Computed values

Formula  System  Theory  Remark  ETS relative to the separated reactants [eV]  Activation energy from the adsorbed state [eV]  TS energy on the inhibited surface relative to that on the uninhibited surface, each at its best site [eV]  Reaction energy to the adsorbed products, relative to the separated reactants [eV]  Energy of the separated products relative to the separated reactants [eV]
amorphous HfO2 surface with an OH density of 6.7 nm⁻²  reaction O-H* + GaCl3 → O-GaCl2* + HCl at a full inhibitor layer of aniline (bound by aniline + OH* → C6H6N* + H2O; 4.2 per nm²), less one molecule per cell,, 1.19 nm² surface unit cell  optB88-vdW//r2SCAN+rVV10  not checked against measurements; one patch of a glass that a learned potential made  -0.52  0.67  0.57  -0.96  -0.58